DFT results

RS-DDH gives LiTiNO [Pmmn, orthorhombic] a calculated VBM–CBM gap of 2.13 eV.
AM05 predicts that Mg2Cd4S3Se3 [P2/m] has a calculated VBM–CBM gap of 0.00 eV.
rev-vdW-DF2 gives In2GaAlAs4 [I-4, tetragonal] (remark: doubtful: the gap is so narrow that the bands may be crossed or inverted) a calculated VBM–CBM gap of 0.08 eV.
HLE17 gives YZnPS [R-3m] a calculated VBM–CBM gap of 1.71 eV.
optB86b-vdW gives Rb2InScS4 [P-3m1, trigonal] a calculated VBM–CBM gap of 1.94 eV.
HSE06 gives V2CuC [R3m, rhombohedral] (on the lattice of V2RhC) a calculated VBM–CBM gap of 0.00 eV.
OFR2 predicts that WBiO4 [Pnc2, orthorhombic] has a calculated VBM–CBM gap of 0.00 eV.
PBEsol0 gives VFeSb [F-43m] (+1% uniaxial strain along [001]) a calculated VBM–CBM gap of 2.02 eV.
PBEsol predicts that La2CdAl7 [P4mm, tetragonal] has a calculated VBM–CBM gap of 0.00 eV.
HSE06 predicts that BeCdGe2As4 [I-42m, tetragonal] (on the lattice of BeZnGe2As4) has a calculated VBM–CBM gap of 0.35 eV.
HSE06 gives In3Sc2Au2Zn [P-4m2, tetragonal] (on the lattice of Mg3Sc2Au2Zn) a calculated VBM–CBM gap of 0.00 eV.
HSE06 predicts that TaNbCN [Pmm2] has a calculated VBM–CBM gap of 0.00 eV.
HSE06 gives In3AlP2As2 [Amm2] (+1% uniaxial strain along [001]) a calculated VBM–CBM gap of 1.25 eV.
GW (G0W0@PBEsol) gives rock-salt lithium bromide a calculated VBM–CBM gap of 7.23 eV. Measurements on it find a band gap of 7.9 eV.
LDA predicts that cristobalite-type aluminium phosphate [I-4, tetragonal] (-1% biaxial strain in the (001) plane) has a calculated VBM–CBM gap of 5.71 eV. Experimentally, unstrained AlPO4 (phase not stated) has an optical gap of 8.1 eV.
GW (G0W0@r2SCAN) gives Pb5Ge2S5Se2 [R3m, rhombohedral] a calculated VBM–CBM gap of 0.62 eV.
r2SCAN gives ScAlN2 [P4/mmm] (+2.4% biaxial strain in the (001) plane, other dimensions held) a calculated VBM–CBM gap of 1.23 eV.
WC gives ScMnRhPt [F-43m, cubic] a calculated VBM–CBM gap of 0.00 eV.
r2SCAN+D3(BJ) predicts that HfSSe [P3m1, trigonal] (at 6 GPa) has a calculated VBM–CBM gap of 0.39 eV.
mBEEF predicts that MgCdTe2 [Pmc21] has a calculated VBM–CBM gap of 2.12 eV.
HSE06 gives K4Au4Se2TeS [Imm2, orthorhombic] a calculated VBM–CBM gap of 2.75 eV.
HSE06 predicts that lanthanum tantalate [Cmc2_1, orthorhombic] (+3% biaxial strain in the (100) plane) has a calculated VBM–CBM gap of 5.12 eV.
PBEsol predicts that Zn2Ga3InO8 [R-3m] has a calculated VBM–CBM gap of 1.99 eV.
PBEsol predicts that VTa [Cmmm, orthorhombic] (on the lattice of VMo) has a calculated VBM–CBM gap of 0.00 eV.
HISS gives V2CrW3Pt6 [C2/m, monoclinic] (remark: not the ground state) a calculated VBM–CBM gap of 0.00 eV.
HSE06 predicts that GdScO3 [Pnma] (-3% uniaxial strain along [001]) has a calculated VBM–CBM gap of 6.19 eV.
AM05 predicts that Y2MnFe3Al4C2 [Fmmm, orthorhombic] has a calculated VBM–CBM gap of 0.00 eV.
HSE06 gives Li3LaSb2 [P-3m1, trigonal] a calculated VBM–CBM gap of 0.39 eV.
HSE12 gives Fr6S2IBr [P-6m2, hexagonal] a calculated VBM–CBM gap of 2.56 eV.
rVV10 gives HfSn2Te6 [P-3m1, trigonal] (+1% biaxial strain in the (0001) plane) a calculated VBM–CBM gap of 0.00 eV.
HSE06 predicts that Sn7C [Pm, monoclinic] has a calculated VBM–CBM gap of 0.00 eV.
HISS predicts that SrAgGe3 [I4mm, tetragonal] has a calculated VBM–CBM gap of 0.00 eV.